Compound & Space group & System & Functional & Remark & Smallest-magnitude principal component of A(²⁷Al) [MHz] & Aluminum-27 A-tensor principal value ranked second by magnitude [MHz] & Principal ²⁷Al hyperfine coupling of largest magnitude [MHz] \\
\hline
alpha-Al$_2$O$_3$ & - & point defect Fe$_\text{Al}$, charge 0, spin 5/2, about C3 symmetry, nucleus: Al with 6 O at 1.85 to 1.97 Å, 3.56 Å from the atom with the most spin, mean of 3 alike & DFT-HSE06 & the isotropic part lacks core polarization & 0.25 & 0.41 & 1.79 \\
wurtzite AlN & P63mc & C on Al's site, charge 0, spin 1/2, about Cs symmetry, nucleus: Al with 4 N at 1.87 to 2.00 Å, 3.08 Å from the atom with the most spin, mean of 2 alike & DFT-HSE06 & the isotropic part lacks core polarization & 18.1 & 18.7 & 23.4 \\